Simulation summary

Compound; Space group; Case; Theory; Workfunction [eV]
Sc4TiN4; I4/m; (100) surface, 3.5 Å film; DFT-r2SCAN; 2.40